Crystal	Symmetry	Case	Method	Remark	Result
VSnO<sub>2</sub>	R-3m	-	GGA-PBEsol	-	net magnetic moment 0.47 μB/atom
MoCo2Al	Fm-3m	(110) surface, 8.2 Å film	PBEsol+DMFT	-	largest lasting moment of a d shell in the paramagnet 0.591 μB; largest instantaneous moment of a d shell 1.847 μB; mass enhancement of the quasiparticles 1.796
Ga<sub>2</sub>SiSe	I-42d	-	HISS	-	mean electron effective mass 0.20 m_e
ZrAuCu4	F-43m	neutral Cu-on-Au antisite, 24-atom cell	r2SCAN+SOC	-	density of states within about 0.4 eV of the Fermi level 0.432 states/eV per atom
Ta<sub>3</sub>Nb<sub>4</sub>N<sub>7</sub>	Amm2	point defect O<sub>N</sub> (site 1 of 7), 7.14% O	r2SCAN+SOC	-	density of states within about 0.4 eV of the Fermi level 0.130 states/eV per atom
Mg<sub>2</sub>Ni<sub>3</sub>B	R-3m	point defect Ni<sub>Mg</sub><sup>×</sup>, 24-atom cell, from the pure elements	r²SCAN	-	formation energy 0.79 eV
LaY<sub>4</sub>Au<sub>5</sub>	P4/mmm	(110) facet, 7.5 Å film	PET-OMat-S (machine-learned potential)	-	surface energy 0.84 J/m2
Ti3VGe4Si4	C2	neutral Si-on-Ge antisite (next to 3 Ge, 2 Si, 2 Ti and 3 V), 36-atom cell	HSE12	-	density of states within about 0.4 eV of the Fermi level 0.219 states/eV per atom
YFeIrSi<sub>2</sub>	I-4m2	point defect Co<sub>Fe</sub>, 1 in 5	r2SCAN+rVV10	-	density of states within about 0.4 eV of the Fermi level 0.425 states/eV per atom
Ni<sub>2</sub>SeS<sub>3</sub>	P-3m1	-	SevenNet-0 (machine-learned potential)	doubtful: it includes the strain energy of another functional's geometry	formation energy -0.20 eV/atom
Cd<sub>3</sub>Hg<sub>2</sub>S<sub>4</sub>Se	I-4m2	(100) facet, 8.3 Å film	r2SCAN+D3(BJ)	-	electron affinity 4.51 eV
NbMoSeTe<sub>3</sub>	P3m1	vanadium substitutional on Nb, 1 in 4	r2SCAN+rVV10	-	lattice constant a 3.553 Å; lattice constant c 13.83 Å; mean distance from the doped site to its 6 nearest neighbours 2.652 Å; change in volume per atom -0.692 %
VRhMn2Se8	P-1	-	HSE	-	largest spin moment on one atom 3.647 μB
SrPtPd<sub>2</sub>As	C2/m	point defect La<sub>Sr</sub>, 1 in 6	BEEF-vdW	doubtful: it includes the strain energy of another functional's geometry	substitution energy -0.95 eV
Tl<sub>5</sub>InS<sub>4</sub>	C2/m	two-dimensional structure, 1 layer	HSEsol	-	calculated band gap 0.97 eV
Pd<sub>5</sub>Cu<sub>2</sub>Sb	C2/m	point defect V<sub>Sb</sub><sup>×</sup>, 32-atom cell	r2SCAN+SOC	doubtful: the average over energy may be far from the value at the Fermi level itself, and can even change the other way	density of states within about 0.4 eV of the Fermi level 0.633 states/eV per atom
SrPtGa	P-6m2	(11-20) facet, 8.6 Å film	r²SCAN	-	surface energy 0.90 J/m2
NaLiS<sub>2</sub>	I-4m2	-	r²SCAN	-	energy of mixing from LiS and NaS in the I4/mmm structure 51.78 meV/atom
Hf15PdN16	Fmm2	-	GGA-PBEsol	-	lattice constant a 9.013 Å; lattice constant b 12.77 Å; lattice constant c 12.81 Å
Nb<sub>2</sub>Te<sub>3</sub>	P2<sub>1</sub>/m	-	r²SCAN	-	density of states within about 0.2 eV of the Fermi level 0.461 states/eV per atom
α-UB<sub>2</sub>C	-	(001) facet, 12.2 Å film	r2SCAN+D4	-	work function 4.45 eV
RhTaO<sub>4</sub>	P2/c	point defect Ir<sub>Rh</sub>, 1 in 4	GGA-PBEsol	-	substitution energy 0.67 eV
LiCl<sub>2</sub>	P-1	-	BLYP+D3	doubtful: it includes the strain energy of another functional's geometry	formation energy -1.47 eV/atom
HfPdSi	Pnma	In substituting for Si, 1 in 8	HSE	-	calculated gap between filled and empty levels 0.000 eV